DFT-r2SCAN predicts that NbTaLu₂O₈ (space group P2, No. 3) (remark: doubtful: two programs disagree under PBEsol) has a calculated E_gap of 4.0 eV. PBE0-1/3 predicts that BiNaK₂ (space group F4̄3m, No. 216) has a calculated E_gap of 1.6 eV. HISS gives In₂CuCa (space group Cmcm, No. 63) (P = 0.5 GPa) a calculated E_gap of 0.0 eV. DFT-r2SCAN predicts that NiSi₂P₃ (space group Imm2, No. 44) (uniaxially strained by +1% along [100]) has a calculated E_gap of 0.0 eV. DFT-r2SCAN predicts that Mn₂GeS₄ (space group I4̄2m, No. 121) (fixed Mn₂GeSe₄ cell) (remark: doubtful: it relaxed to a cell whose proportions differ from the given one's by over 8%) has a calculated E_gap of 2.2 eV. DFT-HSE06 gives Al₅PtNi₄ (space group P4/mmm, No. 123) a calculated E_gap of 0.0 eV. vdW-DF2 predicts that BaCsCO₃F (space group P6̄m2, No. 187) has a calculated E_gap of 3.6 eV. HISS gives AlCa₂Si (space group Amm2, No. 38) a calculated E_gap of 0.0 eV. HSE06+D3(BJ) gives V2MoTe6 (space group C2/m) (-1.5% uniaxial strain along [010]) a calculated E_gap of 0.0 eV. DFT-HSE06 predicts that Hf3ZrN2S2 (space group P3m1) has a calculated E_gap of 0.0 eV. As measured, unstrained LaAlO3 (perovskite, R-3c) has a band gap of 5.6 eV. DFT-HSE06 gives rhombohedral perovskite lanthanum aluminum oxide (under +1.5% shear between [11̄00] and [112̄0]) a calculated E_gap of 5.1 eV. In the lab, WSe2 (P63/mmc) shows a band gap of 1.2 eV (indirect). rev-vdW-DF2 gives 3R-WSe2 (space group R3m) a calculated E_gap of 1.0 eV.